First-principles data

Compound & Symmetry & Case & measured & Theory & Remark & Static dielectric constant \\
\hline
Al3PAsSb & Cm & +1.5% biaxial strain in the (001) plane & - & DFT (PBEsol) & doubtful & 12.3 \\
α-PbO2-type titanium(IV) oxide & - & - & TiO2 (rutile, P42/mnm): static permittivity 104 & DFT (PBE) & - & 81.0 \\
Sr$_2$ZrTiO$_6$ & I4/m, no. 87 & - & - & DFT (PBEsol) & - & 73.8 \\
Mg$_2$CdZnTe$_4$ & Pm, no. 6 & - & - & DFT (PBE) & - & 9.8 \\
ordered Sc$_{0.5}$Al$_{0.5}$N & C2/m, no. 12 & - & - & DFT (PBEsol) & doubtful & 44.3 \\
Al2AsSb & P-4m2 & - & - & DFT (PBE) & doubtful & 12.9 \\
HfZrGe$_2$O$_8$ & Cm, no. 8 & lattice parameters set to HfZrTi$_2$O$_8$ values & - & DFT (PBEsol) & - & 13.8 \\
ordered Ga$_{0.25}$Al$_{0.75}$N & P$\bar{4}$3m, no. 215 & at a pressure of 16 GPa & - & DFT (PBEsol) & - & 8.2 \\
Ba$_2$ZrTiO$_6$ & Fm$\bar{3}$m, no. 225 & at a pressure of 5 GPa & - & DFT (PBE) & - & 98.2 \\
titanium orthosilicate & F$\bar{4}$3m, no. 216 & - & Ti0.5Si0.5O2 (alloy): static permittivity 23 (sol-gel film calcined at 600 C, 0.5 kHz to 13 MHz, approximate) & DFT (PBE) & - & 5.0 \\
ordered AlP$_{0.5}$As$_{0.5}$ & P3m1, no. 156 & - & - & DFT (PBEsol) & - & 11.1 \\
tetragonal InGaAl2N4 & P-42m & +1% biaxial strain in (001), no Poisson relaxation & - & DFT (PBEsol) & - & 10.4 \\